Calculated properties

When gaseous BMe2(PH3) (name: dimethyl(phosphine)boron) is calculated with binary-encounter-Bethe (BEB) theory on G0W0 levels//ωB97X-D3(BJ) (remark: not checked against measurements), the total electron-impact ionization cross section at 50 eV is 14.3 Å², the total electron-impact ionization cross section at 70 eV is 14.6 Å², the total electron-impact ionization cross section at 100 eV is 13.7 Å², the total electron-impact ionization cross section at 200 eV is 10.4 Å², the total electron-impact ionization cross section at 500 eV is 5.85 Å² and the total electron-impact ionization cross section at 1000 eV is 3.49 Å².
When an antiparallel bilayer of CdI2-type ZnCl2 on PtS2 sliding from AbC AcB to AbC BaC stacking (atomic planes listed from the bottom, A/B/C for anions, layers strained to share one in-plane unit cell) is calculated with rev-vdW-DF2 (remark: not checked against measurements; this method probably binds layers somewhat too strongly), the interlayer binding energy (in AbC AcB stacking) is 15.01 meV/Å², the sliding barrier (out of AbC AcB stacking) is 12.67 meV per unit cell, the sliding barrier per area (out of AbC AcB stacking) is 1.162 meV/Å² and the sliding barrier (out of AbC BaC stacking) is 12.09 meV per unit cell.
When the (Mg_Si–K_i) defect complex in α-quartz SiO2 (charge 0, spin 1/2, about C1 symmetry, nucleus: O with 2 Si at 1.62 Å, 2.54 Å from the atom with the most spin) is calculated with r2SCAN on HSE06 geometries (remark: HSE06, which gave the structure, may spread the hole too far), the quadrupole coupling eQVzz/h of ¹⁷O is -4.72 MHz and the net spin on the atom (in its Voronoi cell) is 0.051 electrons.
When a Ga atom (bonded to 4 O at 1.82 to 1.88 Å) (the 3rd highest in coupling of 3 such) in amorphous Ga-Zn-O with Ga:Zn = 1:1 (quenched structure 5, no defects) is calculated with HSE06 on r2SCAN geometries (remark: such values missed their lab check; a learned potential made the glass), the quadrupole coupling C_Q of ⁷¹Ga is -9.6 MHz.
We ran DFT-r2SCAN on an In atom (bonded to 5 O at 2.05 to 2.40 Å) in amorphous In-Ga-Zn oxide (In:Ga:Zn = 5:1:6) (defect-free, quenched sample 7) (remark: such values missed their lab check, which had only other elements; a learned potential made the glass) and found that its quadrupole coupling C_Q of ¹¹⁵In is -174 MHz and its field-gradient asymmetry η is 0.40.
We ran DD-PBE0 on HSE06 geometries on Ir_Al in wurtzite AlN [P6_3mc] (charge 0, spin 1, about C3v symmetry, nucleus: Al with 4 N at 1.85 to 1.89 Å, 3.16 Å from the atom with the most spin, mean of 6 alike) and found that its quadrupole coupling eQVzz/h of ²⁷Al is -2.86 MHz and its net spin on the atom (in its Voronoi cell) is 0.019 electrons.
We ran r2SCAN+rVV10//rev-vdW-DF2 on adsorbed CO on the (100) surface of iridium (A = 1.19 nm²) (remark: the surface itself rearranges; a forced packing, past saturation) and found that its mean adsorption energy per adsorbate (negative if bound) (18.5 per nm²) is -0.91 eV.
We ran DFT-r2SCAN on a Ga atom (bonded to 4 O; 2.99 Å from the defect) at an O vacancy holding one H (charge -1; as H on metal; the missing O was bonded to 3 In; nearest metals In at 1.8 Å, In at 2.3 Å, In at 2.5 Å, Zn at 2.9 Å and Ga at 3.0 Å) in a-InGaZnO (In:Ga:Zn = 2:3:1) (remark: such values missed their lab check; a learned potential made the glass; metals trap two of the electrons, and in HSE06 such forms are almost never as stable as charge +1) and found that its quadrupole coupling C_Q of ⁷¹Ga is 17.9 MHz and its field-gradient asymmetry η is 0.63.
We ran DFT-HSE06 on substitutional nitrogen (N_O) with additional hydrogen near the a-SiO2/a-InGaZnO4 heterointerface (d_int = 3.0 Å (in a-InGaZnO4, from interface #1)) (remark: one site in one model; the passivant doesn't stay bonded at the defect) and found that its net spin moment (charge state +1) is 1 μB and its largest Hirshfeld spin of one atom, on N (charge state +1) is 0.60 μB.
We ran PBE0-D3(BJ)/SMD//B3LYP-D4 on Si–O bond cleavage in SiF3-OZr(OH)3 (zirconium silicate cluster model) by HF in aqueous solution (3 added explicit waters, c(etchant) = 1 mol/L, along the associative path) (remark: this method missed its lab check; includes the metal's uptake of water; the metal may hold too few waters; forms with a further bridge, which can be much lower, were left out) and found that its Gibbs energy of the third intermediate relative to the separated reactants (adduct, 25 °C) is -31.6 kJ/mol, its Gibbs energy of the fourth intermediate relative to the separated reactants (adduct, 25 °C) is -27.8 kJ/mol, its Gibbs energy of the fifth transition state relative to the separated reactants (Si-O breaks, 25 °C) is -6.7 kJ/mol and its Gibbs energy of the product complex relative to the separated reactants (25 °C) is -31.9 kJ/mol.
We ran DFT-r2SCAN on (111) cleavage with Cr replacing Co atoms at the fracture plane in CoSi2 [Fm-3m] (fluorite lattice, Cr sheet at 2.05 per nm² = 1 per 4 2D primitive cells, neutral cell, interplanar spacing at the cut 1.53 Å, Si termination on both cleaved faces, with Cr sitting on the surface after cleaving and relaxation) and found that its Bader charge of Cr is 0.49 e, its shortest Cr-Si distance is 2.426 Å, its height of Cr above the outermost host atom is -0.32 Å and its magnetic moment of Cr is 2.64 μB.
When an In atom (bonded to 5 O at 2.06 to 2.18 Å) in amorphous In-Ga-O with In:Ga = 2:1 (quenched structure 6, no defects) is calculated with HSE06 on r2SCAN geometries (remark: such values missed their lab check, which had only other elements; a learned potential made the glass), the quadrupole coupling C_Q of ¹¹⁵In is -184 MHz.
When a Zn atom (neighbours O at 1.90, 1.95 and 1.96 Å; H at 1.71 Å; nearest metal Ga at 2.85 Å; 1.71 Å from the defect) at interstitial H (charge -1; as H on metal; nearest metals Zn at 1.7 Å, Ga at 1.7 Å, Zn at 2.6 Å, Ga at 3.2 Å and In at 3.3 Å) in a-InGaZnO (In:Ga:Zn = 1:1:2) is calculated with r2SCAN ΔSCF (remark: not checked against measurements; a learned potential made the glass; usually not the lowest form at this charge; includes a lasting rearrangement of the glass; without the cell's charged background, about 0.2 eV higher per unit of positive charge), the core-level Zn 2p binding-energy shift (relative to its element's mean in the defect-free film) is -0.17 eV.
When gaseous Pt(CO)2(NCMe) (name: (acetonitrile)dicarbonylplatinum) is calculated with ωB97M-V//ωB97X-D3(BJ) (remark: not checked against measurements), the vertical ionization energy is 8.85 eV, the adiabatic ionization energy (the cation is rearranged) is 7.17 eV, the vertical electron affinity is 0.11 eV and the anion vertical detachment energy (the anion is in loosely held pieces) is 1.38 eV.
When an F atom (bonded to Al and Ru of the surface) of reacted ClF3 (split into Cl (on Al and Ru), F (on Al and Ru) and 2 × F (on Al)) on bare RuAl (110) substrate (θ = 1.00 nm⁻²) is calculated with RPBE ΔSCF on r2SCAN+rVV10 geometries (remark: not checked against measurements; other products may be lower), the core-level F 1s binding-energy shift (relative to F bonded to Cl in gaseous ClF3, a mean over 3 such atoms, after adding the adsorbate-free surface's work function) is -4.28 eV.
When the intermediate in the aqueous cleavage of the Si-C bond of Si(OH)2F-CH2SiH3 (a cluster model of SiC or SiCO) by water (helped by ethylenediamine) (3 further explicit waters, etchant at 1 mol/L, associative path; at this point: adduct) is calculated with B3LYP-D4/C-PCM, the Si-C distance (bond to the leaving group) is 1.889 Å.